Computed values

the study of a defect (r2SCAN, against HSE06's band edges) run on moissanite-6H (carborundum), Zn on the Si site (ZnSi) finished: defect formation enthalpy at mid-gap E_F under the growth conditions most favourable to the defect = 3.60 eV
the study of a defect (r2SCAN, against HSE06's band edges) run on α-Ga4GeO8 [C2/m], Ni on Ge's site finished: defect formation enthalpy at mid-gap E_F under the growth conditions most favourable to the defect = 1.70 eV
the study of a defect (r2SCAN, against HSE06's band edges) run on Ba2Bi2O5 [P21/c, No. 14], Ca on the Bi site (CaBi) finished: defect formation enthalpy at mid-gap E_F under the growth conditions most favourable to the defect = 0.84 eV
the study of a defect (r2SCAN, against HSE06's band edges) run on ZnGaAsS [R3m, No. 160], N on the As site (NAs) finished: defect formation enthalpy at mid-gap E_F under the growth conditions most favourable to the defect = 1.13 eV
the study of a defect (r2SCAN+rVV10, against HSE06's band edges) run on hafnium(IV) selenide [P-3m1, No. 164], interstitial O (O_i) finished: defect formation enthalpy at mid-gap E_F under the growth conditions most favourable to the defect = 1.83 eV, interstitial E_f at E_F = E_g/2 (elemental chemical potential) = -1.70 eV
the study of a defect (r2SCAN, against HSE06's band edges) run on silicon(IV) oxide [Ibam, No. 72], P on the Si site (PSi) finished: defect formation enthalpy at mid-gap E_F under the growth conditions most favourable to the defect = 0.27 eV, ΔH_f of the defect at E_F = E_VBM + E_g/2 on its energetically preferred site, in its most favorable growth limit = 0.27 eV
the study of a defect (r2SCAN, against HSE06's band edges) run on platinum dinitride [Pa-3, No. 205], Ta on the Pt site (TaPt) finished: defect formation enthalpy at mid-gap E_F under the growth conditions most favourable to the defect = 3.50 eV
the study of a defect (r2SCAN, against HSE06's band edges) run on ZrSnO4 [Cmmm, No. 65], interstitial Ge (Ge_i) finished: defect formation enthalpy at mid-gap E_F under the growth conditions most favourable to the defect = -0.19 eV, interstitial E_f at E_F = E_g/2 (elemental chemical potential) = -0.19 eV
the study of a defect (r2SCAN, against HSE06's band edges) run on ScSe2 [C2/m, No. 12], interstitial S (S_i) finished: defect formation enthalpy at mid-gap E_F under the growth conditions most favourable to the defect = 1.61 eV, interstitial E_f at E_F = E_g/2 (elemental chemical potential) = 1.23 eV
the study of a defect (r2SCAN, against HSE06's band edges) run on BiTa7O19 [P-6c2, No. 188], interstitial P (P_i) finished: defect formation enthalpy at mid-gap E_F under the growth conditions most favourable to the defect = 2.03 eV, interstitial E_f at E_F = E_g/2 (elemental chemical potential) = -0.51 eV
the study of a defect (r2SCAN, against HSE06's band edges) run on Ca3MgO4 [Cmmm, No. 65], interstitial Zn (Zn_i) finished: defect formation enthalpy at mid-gap E_F under the growth conditions most favourable to the defect = 2.69 eV, interstitial E_f at E_F = E_g/2 (elemental chemical potential) = 2.69 eV
the study of a defect (r2SCAN, against HSE06's band edges) run on Sr5Ga6O14 [P21/c, No. 14], interstitial N (N_i) finished: defect formation enthalpy at mid-gap E_F under the growth conditions most favourable to the defect = 4.38 eV, interstitial E_f at E_F = E_g/2 (elemental chemical potential) = 3.35 eV